Calculated properties

Compound	Case	Method	Remark	O 1s XPS binding energy shift (initial-state approximation) referenced to the mean of all O sites in the defect-free film [eV]	O 1s binding energy shift without final-state effects, relative to the same atom in the absence of the defect [eV]
non-crystalline InGaZnO4	O atom (bonded to 2 In and 1 Ga; 3.04 Å from the defect) at interstitial H (charge +1; as a hydroxyl; nearest metals In at 2.6 Å, Ga at 2.7 Å, Zn at 2.7 Å, Zn at 2.8 Å and Ga at 3.0 Å)	r2SCAN meta-GGA	not checked against measurements; a learned potential made the glass; without the cell's charged background, about 0.2 eV higher per unit of positive charge; with the core hole its sign may differ	0.04	0.03